SnGe₄Si₇ (P3m1, no. 156), arsenic substitutional on silicon (AsSi) (site 1 of 7), 1 in 28 | r²SCAN | lattice parameter a 3.974 Å | lattice constant c 19.39 Å | mean dopant–neighbour distance over the 4 closest atoms 2.505 Å | ΔV_atom/V_atom 0.365 %
Cd2ZnSe3 (Cmc21) | HSE06 | lattice parameter a 4.221 Å | b-axis length 22.14 Å | lattice constant c 6.916 Å | density ρ 5.416 g cm⁻³ | mean NN distance 2.562 Å | closest atom–atom distance 2.468 Å